Simulation summary

## 7 at.% F-doped silica glass (SiOF) modeled as Si36F8O68, reaction Si-F + HF → Si-F + HF of one molecule with one Si-F bond, at one 1.59 Å bond picked for a low product, with the attacked Si bonded to 1 F and 3 O, and the leaving F to 1 Si, in the product
r2SCAN+rVV10 results
remark: the glass is a bond-switching model
distance between the attacked Si and the F of the molecule: 1.59 Å

## hydrogenated amorphous silicon carbide (SiC:H) with 42% H (modelled as Si40C44H60), reaction Si-CH3 + HF → Si-F + CH4 of one molecule with one Si-CH3 bond, at one 1.88 Å bond picked as typical, with the attacked Si bonded to 1 H and 3 C, and the leaving C to 3 H and 1 Si at angles of 109°, 111° and 115° to the bond, in the product
r2SCAN+rVV10 results
remark: the glass is a bond-switching model
distance between the attacked Si and the F of the molecule: 1.63 Å

## non-crystalline SiCN hydrogenated to 39 at.% H (cell formula Si36N22C28H54), reaction Si-H + HF → Si-F + H2 of one molecule with one Si-H bond, at one 1.5 Å bond picked as typical, with the attacked Si bonded to 1 H, 1 N and 2 C, and the leaving H to 1 Si, in the product
r2SCAN+rVV10 results
remark: the glass is a bond-switching model
distance between the attacked Si and the F of the molecule: 1.65 Å